Calculated properties

Compound  Symmetry  Case  Functional  Zero-phonon transition energy for hole capture by the q = 0 defect [eV]  Reorganization energy for hole capture by the q = 0 defect [eV]  Average phonon energy for hole capture in charge state 0 [meV]  Lower limit of the Huang-Rhys parameter for hole capture at q = 0  ΔEb (classical, nonradiative hole capture, q = 0) [eV]  Emission maximum assuming radiative hole capture by a center of charge 0 [eV]
Ca2LaNbO6  No. 146  substitutional W on the Nb site (W(Nb))  r2SCAN with HSE06 band edges  4.14  1.04  79  13.1  2.32  3.11